First-principles data

[PBEsol] tetragonal Cu1 Ga4 Pt1 (P4/mmm): elastic stiffness constant C33 = 142.2 GPa, elastic stiffness constant C44 = 29.72 GPa, direction-averaged Drude plasma frequency = 7.433 eV, in-plane Drude plasma frequency = 7.597 eV, intraband plasma frequency ωp (E ∥ c) = 7.094 eV, ρ0λ averaged over transport directions = 9.522 10⁻¹⁶ Ω m²
[PBEsol] hexagonal B1 Ba3 O3 Sb1 (P63/mmc): elastic stiffness constant C33 = 64.89 GPa, elastic stiffness constant C44 = 25.16 GPa, Poisson's ratio (Voigt–Reuss–Hill average) = 0.258, longitudinal sound speed in the polycrystalline material = 4.098 km s⁻¹, vt (polycrystal) = 2.340 km s⁻¹, Debye temperature from elastic constants = 268.5 K
[HSE12s] hexagonal B4 Y1 Zr1 (P6/mmm), superlattice with 1/1 periodicity: elastic stiffness constant C33 = 414.6 GPa, elastic stiffness constant C44 = 222.6 GPa, Poisson's ratio (Voigt–Reuss–Hill average) = 0.118, longitudinal sound speed in the polycrystalline material = 9.410 km s⁻¹, vt (polycrystal) = 6.193 km s⁻¹, Debye temperature from elastic constants = 908.0 K
[PBE0] rhombohedral B1 Br2 Mg1 O3 Tl1 Zn1 (R3): elastic stiffness constant C33 = 32.72 GPa, elastic stiffness constant C44 = 6.32 GPa, Poisson's ratio (Voigt–Reuss–Hill average) = 0.330, longitudinal sound speed in the polycrystalline material = 3.626 km s⁻¹, vt (polycrystal) = 1.825 km s⁻¹, Debye temperature from elastic constants = 212.5 K
[PBEsol] K2Ba2AsP (P-4m2): elastic stiffness constant C33 = 47.71 GPa, elastic stiffness constant C44 = 9.37 GPa, Poisson's ratio (Voigt–Reuss–Hill average) = 0.296, longitudinal sound speed in the polycrystalline material = 3.454 km s⁻¹, vt (polycrystal) = 1.858 km s⁻¹, Debye temperature from elastic constants = 185.5 K
[PBEsol] BaZnSi3 (I-4m2): elastic stiffness constant C33 = 123.6 GPa, elastic stiffness constant C44 = 44.86 GPa, direction-averaged Drude plasma frequency = 4.819 eV, in-plane Drude plasma frequency = 5.769 eV, intraband plasma frequency ωp (E ∥ c) = 1.760 eV, ρ0λ averaged over transport directions = 16.33 10⁻¹⁶ Ω m²
[PBEsol] hexagonal Ag3 Ca1 Zn2 (P6/mmm): elastic stiffness constant C33 = 133.6 GPa, elastic stiffness constant C44 = 37.08 GPa, direction-averaged Drude plasma frequency = 6.617 eV, in-plane Drude plasma frequency = 5.667 eV, intraband plasma frequency ωp (E ∥ c) = 8.194 eV, ρ0λ averaged over transport directions = 11.49 10⁻¹⁶ Ω m²
[HSE06] tetragonal Ga1 O2 S1 Y1 (P4mm): elastic stiffness constant C33 = 188.6 GPa, elastic stiffness constant C44 = 43.14 GPa, Poisson's ratio (Voigt–Reuss–Hill average) = 0.280, longitudinal sound speed in the polycrystalline material = 6.403 km s⁻¹, vt (polycrystal) = 3.538 km s⁻¹, Debye temperature from elastic constants = 471.9 K
[PBEsol] rhombohedral Ge1 Se1 Sn1 Te1 (R3m): elastic stiffness constant C33 = 54.53 GPa, elastic stiffness constant C44 = 39.02 GPa, Poisson's ratio (Voigt–Reuss–Hill average) = 0.228, longitudinal sound speed in the polycrystalline material = 3.642 km s⁻¹, vt (polycrystal) = 2.163 km s⁻¹, Debye temperature from elastic constants = 239.6 K
[PBEsol] trigonal Al2 As1 B2 P3 (P3m1): elastic stiffness constant C33 = 293.1 GPa, elastic stiffness constant C44 = 39.03 GPa, Poisson's ratio (Voigt–Reuss–Hill average) = 0.275, Vickers hardness HV from an empirical formula = 8.157 GPa, longitudinal sound speed in the polycrystalline material = 7.470 km s⁻¹, vt (polycrystal) = 4.163 km s⁻¹
[HSE06] rhombohedral Mo2 Ti3 (R-3m): elastic stiffness constant C33 = 283.9 GPa, elastic stiffness constant C44 = 70.65 GPa, Poisson's ratio (Voigt–Reuss–Hill average) = 0.321, longitudinal sound speed in the polycrystalline material = 6.096 km s⁻¹, vt (polycrystal) = 3.128 km s⁻¹, Debye temperature from elastic constants = 412.5 K [observed: Ti0.6Mo0.4 (alloy, bcc (β), Im-3m): Debye temperature = 365 K (calorimetric, low-temperature specific heat)]
[HSE06] trigonal C1 N1 Nb2 Ta2 (P-3m1): elastic stiffness constant C33 = 490.6 GPa, elastic stiffness constant C44 = 132.6 GPa, Poisson's ratio (Voigt–Reuss–Hill average) = 0.278, longitudinal sound speed in the polycrystalline material = 6.272 km s⁻¹, vt (polycrystal) = 3.477 km s⁻¹, Debye temperature from elastic constants = 483.3 K
[PBEsol] tetragonal Hf1 S1 Sc1 (P4/nmm): elastic stiffness constant C33 = 115.3 GPa, elastic stiffness constant C44 = 45.13 GPa, direction-averaged Drude plasma frequency = 3.750 eV, in-plane Drude plasma frequency = 4.489 eV, intraband plasma frequency ωp (E ∥ c) = 1.368 eV, ρ0λ averaged over transport directions = 16.76 10⁻¹⁶ Ω m²
[PBEsol] tetragonal Hf1 Te4 (P4/mcc): elastic stiffness constant C33 = 55.52 GPa, elastic stiffness constant C44 = 17.39 GPa, Poisson's ratio (Voigt–Reuss–Hill average) = 0.178, longitudinal sound speed in the polycrystalline material = 2.859 km s⁻¹, vt (polycrystal) = 1.790 km s⁻¹, Debye temperature from elastic constants = 188.9 K
[HISS] tetragonal Hf1 Si1 Ti1 (P4/nmm): elastic stiffness constant C33 = 332.0 GPa, elastic stiffness constant C44 = 107.3 GPa, Poisson's ratio (Voigt–Reuss–Hill average) = 0.271
[PBEsol] hexagonal Al1 C2 Mo1 Ti2 (P63mc): elastic stiffness constant C33 = 343.3 GPa, elastic stiffness constant C44 = 153.7 GPa, Poisson's ratio (Voigt–Reuss–Hill average) = 0.201, longitudinal sound speed in the polycrystalline material = 8.377 km s⁻¹, vt (polycrystal) = 5.127 km s⁻¹, Debye temperature from elastic constants = 733.4 K
[HSE06] tetragonal Al2 Ba1 Ni1 Zn1 (I4mm): elastic stiffness constant C33 = 43.26 GPa, elastic stiffness constant C44 = 34.48 GPa, Poisson's ratio (Voigt–Reuss–Hill average) = 0.302, longitudinal sound speed in the polycrystalline material = 3.581 km s⁻¹, vt (polycrystal) = 1.906 km s⁻¹, Debye temperature from elastic constants = 227.6 K
[PBEsol] trigonal F6 Ga1 Sn1 Tl1 (P3): elastic stiffness constant C33 = 14.22 GPa, elastic stiffness constant C44 = 10.60 GPa, Poisson's ratio (Voigt–Reuss–Hill average) = 0.262, longitudinal sound speed in the polycrystalline material = 2.319 km s⁻¹, vt (polycrystal) = 1.317 km s⁻¹, Debye temperature from elastic constants = 169.8 K
[PBEsol] Hf2TaVC4 (I4/mmm): elastic stiffness constant C33 = 581.6 GPa, elastic stiffness constant C44 = 181.3 GPa, Poisson's ratio (Voigt–Reuss–Hill average) = 0.208, longitudinal sound speed in the polycrystalline material = 6.787 km s⁻¹, vt (polycrystal) = 4.119 km s⁻¹, Debye temperature from elastic constants = 607.8 K
[N12] Na2AgAuTe2 (P-6m2): elastic stiffness constant C33 = 25.11 GPa, elastic stiffness constant C44 = 6.48 GPa, Poisson's ratio (Voigt–Reuss–Hill average) = 0.338, longitudinal sound speed in the polycrystalline material = 2.728 km s⁻¹, vt (polycrystal) = 1.350 km s⁻¹, Debye temperature from elastic constants = 151.6 K
[PBEsol] rhombohedral C3 Nb1 Ta2 W1 (R3m): elastic stiffness constant C33 = 527.6 GPa, elastic stiffness constant C44 = 143.9 GPa, Poisson's ratio (Voigt–Reuss–Hill average) = 0.280, longitudinal sound speed in the polycrystalline material = 6.220 km s⁻¹, vt (polycrystal) = 3.440 km s⁻¹, Debye temperature from elastic constants = 500.6 K
[PBEsol] tetragonal Sb1 Sr1 Zr1 (I4/mmm): elastic stiffness constant C33 = 67.05 GPa, elastic stiffness constant C44 = 32.26 GPa, Poisson's ratio (Voigt–Reuss–Hill average) = 0.247, longitudinal sound speed in the polycrystalline material = 3.826 km s⁻¹, vt (polycrystal) = 2.219 km s⁻¹, Debye temperature from elastic constants = 240.3 K
[PBEsol] Y2NiZn (P4/mmm): elastic stiffness constant C33 = 117.3 GPa, elastic stiffness constant C44 = 33.76 GPa, direction-averaged Drude plasma frequency = 4.301 eV, in-plane Drude plasma frequency = 4.497 eV, intraband plasma frequency ωp (E ∥ c) = 3.880 eV, ρ0λ averaged over transport directions = 13.52 10⁻¹⁶ Ω m²
[PBEsol] hexagonal B4 La1 Zr1 (P6/mmm): elastic stiffness constant C33 = 391.8 GPa, elastic stiffness constant C44 = 176.6 GPa, Poisson's ratio (Voigt–Reuss–Hill average) = 0.143, longitudinal sound speed in the polycrystalline material = 7.952 km s⁻¹, vt (polycrystal) = 5.134 km s⁻¹, Debye temperature from elastic constants = 739.9 K
[PBEsol] tetragonal P1 Sc1 Ti1 (P4/nmm): elastic stiffness constant C33 = 259.6 GPa, elastic stiffness constant C44 = 86.75 GPa, direction-averaged Drude plasma frequency = 3.425 eV, in-plane Drude plasma frequency = 3.791 eV, intraband plasma frequency ωp (E ∥ c) = 2.540 eV, ρ0λ averaged over transport directions = 11.30 10⁻¹⁶ Ω m²
[PBEsol] tetragonal Bi1 Ga2 Rh4 Sb1 V4 (I-4): elastic stiffness constant C33 = 217.8 GPa, elastic stiffness constant C44 = 52.65 GPa, Poisson's ratio (Voigt–Reuss–Hill average) = 0.363, longitudinal sound speed in the polycrystalline material = 5.094 km s⁻¹, vt (polycrystal) = 2.359 km s⁻¹, Debye temperature from elastic constants = 307.0 K
[LDA] ScRhAu2 (P4/mmm): elastic stiffness constant C33 = 271.0 GPa, elastic stiffness constant C44 = 108.5 GPa, Poisson's ratio (Voigt–Reuss–Hill average) = 0.326, longitudinal sound speed in the polycrystalline material = 4.553 km s⁻¹, vt (polycrystal) = 2.312 km s⁻¹, Debye temperature from elastic constants = 307.5 K
[r2SCAN] hexagonal B4 Hf1 Ta1 (P6/mmm): elastic stiffness constant C33 = 468.6 GPa, elastic stiffness constant C44 = 257.3 GPa, Poisson's ratio (Voigt–Reuss–Hill average) = 0.180, longitudinal sound speed in the polycrystalline material = 7.147 km s⁻¹, vt (polycrystal) = 4.464 km s⁻¹, Debye temperature from elastic constants = 692.1 K
[PBEsol] hexagonal Al1 N2 Si1 Ti4 (P-6m2): elastic stiffness constant C33 = 327.3 GPa, elastic stiffness constant C44 = 147.2 GPa, Poisson's ratio (Voigt–Reuss–Hill average) = 0.223, longitudinal sound speed in the polycrystalline material = 8.620 km s⁻¹, vt (polycrystal) = 5.147 km s⁻¹, Debye temperature from elastic constants = 731.9 K
[PBEsol] tetragonal Au4 La1 Pd2 (I4/mmm): elastic stiffness constant C33 = 234.0 GPa, elastic stiffness constant C44 = 33.13 GPa, Poisson's ratio (Voigt–Reuss–Hill average) = 0.371, longitudinal sound speed in the polycrystalline material = 3.687 km s⁻¹, vt (polycrystal) = 1.670 km s⁻¹, Debye temperature from elastic constants = 211.8 K
[PBEsol] trigonal N4 Nb2 Ta1 V1 (P3m1): elastic stiffness constant C33 = 836.1 GPa, elastic stiffness constant C44 = 237.5 GPa, Poisson's ratio (Voigt–Reuss–Hill average) = 0.220, longitudinal sound speed in the polycrystalline material = 8.226 km s⁻¹, vt (polycrystal) = 4.926 km s⁻¹, Debye temperature from elastic constants = 750.1 K
[PBEsol] MgB2SiN4 (I-42m): elastic stiffness constant C33 = 466.1 GPa, elastic stiffness constant C44 = 197.5 GPa, Poisson's ratio (Voigt–Reuss–Hill average) = 0.244, longitudinal sound speed in the polycrystalline material = 11.93 km s⁻¹, vt (polycrystal) = 6.937 km s⁻¹, Debye temperature from elastic constants = 1143 K